First-principles data

When an extra Ca atom in amorphous sp²-bonded BN (charge 0, mean over cells) is calculated with HSE06 on r2SCAN geometries (remark: not checked against measurements; the glass is a bond-switching model; the guest binds to a flaw of the glass in some cells; a lower path may be missing), the barrier to diffuse 10 Å from its lowest-energy site is 3.09 eV.